monoclinic ZrO$_2$ in P2$_1$/c, no. 14, Fe$_{\mathrm{Zr}}$, charge 0, spin 2, about C1 symmetry, nucleus: Zr with 7 O at 2.04 to 2.27 Å, 3.15 Å from the atom with the most spin by HSE06 (remark: hardly checked against measurements for such a metal; the ground state is unsure; the isotropic part is numerically unsure by about 3 MHz; the isotropic part lacks core polarization) => ⁹¹Zr isotropic hyperfine coupling constant -3.73 MHz